A hafnium–oxygen divacancy ($\mathrm{V_{Hf}}$–$\mathrm{V_{O}}$) in o-HfO$_{2}$ (space group No. 29) (charge -1, spin 1/2, on the O site with 3 Hf at a mean 2.10 Å, about C1 symmetry, nucleus: Hf with 7 O at 2.03 to 2.25 Å, 2.08 Å from the atom with the most spin) was studied in DFT-HSE06 (remark: this charge is never the stable one; the electron may be partly the host's own; the isotropic part lacks core polarization), where its isotropic ¹⁷⁷Hf hyperfine coupling a equals -22.4 MHz and its axial ¹⁷⁷Hf hyperfine coupling b (A∥ = a + 2b) equals 0.56 MHz.